Calculations on initially clean Au(100) after adsorption of 0.7 Cl atoms per nm² (lateral cell area of 1.34 nm²) with r2SCAN+rVV10 (remark: from a provisional projection) yield a mean Cl-Au ICOHP (added Cl bonded to 2 Au) of -1.50 eV and a mean Cl-Au bond order ICOBI (added Cl bonded to 2 Au) of 0.23.